{"formula": "N occupying the oxygen site in underdense a-InGaZnO4 (ρ = 4.75 g cm⁻³)", "case": "oxygen position formerly bound to one gallium (1.83 Å) and two indium atoms (2.10, 2.21 Å)", "xc": "HSE06 (relaxed in HSE06)", "remark": "a learned potential made the glass; not checked against measurements, and a related check on crystals missed; one site in one model", "reaction energy ΔE for V_O (charge 0) + ½N2 → filled site (charge -1) with EF at the conduction band minimum (negative if favourable) [eV]": 0.92, "reaction energy ΔE for V_O (charge +2) + ½N2 → filled site (charge -1) with EF at the conduction band minimum (negative if favourable) [eV]": -0.68}